DFT results

Calculations on MoZnN₂ (P6₃mc, No. 186) with HSE06 hybrid DFT yield a calculated lowest direct bandgap of 2.04 eV.

Calculations on BiZn₄Ba₂As₃ (P2₁/m, No. 11) with r2SCAN meta-GGA yield an atomic volume of 24.8 Å³/atom.

With HSE06 hybrid DFT, we obtain for Ag2BeF4 (P-42m) a calculated electronic band gap of 3.36 eV.

With r²SCAN+U, we obtain for orthorhombic CoLa₂O₄ (Cmce, No. 64) a calculated electronic band gap of 2.51 eV.

Calculations on PbPtF6 (R-3m) with an optimally tuned hybrid (PBE-based, with a spin-orbit correction) yield an excess of the minimum direct energy gap over Eg as predicted by the optimally tuned hybrid of 0.39 eV.

Calculations on Ru2TaSn (I4/mmm) with r2SCAN meta-GGA (remark: the magnetic order is undecided) yield a maximum local moment m_max of 0.58 μ_B, a magnetisation μ0M of 0.00 T, a magnitude of the spin polarization at the Fermi level of 0.0 % and a lowest energy among non-FM spin configurations, referenced to FM of -3.2 meV per magnetic atom.

With DFT (PBE), we obtain for RuO₅P (C2/c, No. 15) a calculated lowest direct bandgap of 0.12 eV.

With HSE06 hybrid DFT, we obtain for β-BiAgSe₂ a formation enthalpy of -0.31 eV per atom. Experiment gives BiAgSe2 (P-3m1) a formation enthalpy of -94.1 kJ/mol (298 K, EMF).

Calculations on KCsO (R-3m, No. 166) with rev-vdW-DF2 yield a calculated lowest direct bandgap of 1.40 eV.

With r2SCAN meta-GGA, we obtain for MgCu2-type Pd₂Ba (element: H) an average binding energy of interstitial H of 0.19 eV per atom, a volume increase of the H-filled structure relative to the unfilled host of 6.0 %, an energy above competing phases after full H insertion of 17 meV atom⁻¹, a volume increase per H atom of 7.7 Å3 and an average binding energy per inserted H atom of 0.19 eV.

With r²SCAN+D4, we obtain for As₂TeSeS (P1, No. 1) a formation enthalpy of -0.05 eV per atom.

With r2SCAN meta-GGA, we obtain for Mn₄Tl₃F₁₃ (I4/mmm, No. 139) a formation enthalpy of -2.56 eV per atom.